Calculated properties

r²SCAN+rVV10 gives Gd in place of Hf at the 180° domain wall on (010) in polar orthorhombic (Pca21) Hf0.5Zr0.5O2 (with the tetragonal pattern kept and the polar layers in register, cations ordered in planes that alternate along c, charge -1, defect at (0, 0, 0) of the non-polar parent's cell, one defect per 53 Å² of wall) a distance from Gd to its nearest bonded neighbor at the lowest-energy domain-wall site of 2.23 Å, a Bader partial charge of the gadolinium atom at its most favorable site at the domain wall of 2.21 e, a minimum Gd bond length in the lower-energy domain of 2.18 Å and a Bader atomic charge of Gd in the domain where it is most stable of 2.20 e. r²SCAN+rVV10 predicts that the Gd-for-Hf substitution at a (011)-plane 90° domain wall with head-to-tail polarization in the Pca2_1 phase of HfO2 (b↔c twin, operation (a,c,b), charge state -1, defect at (0.5, 0.5, 0) in the nonpolar parent cell, one defect per 74 Å² of domain wall) has a distance from Gd to its nearest bonded neighbor at the lowest-energy domain-wall site of 2.19 Å, a Bader partial charge of the gadolinium atom at its most favorable site at the domain wall of 2.21 e, a minimum Gd bond length in the lower-energy domain of 2.17 Å and a Bader atomic charge of Gd in the domain where it is most stable of 2.20 e.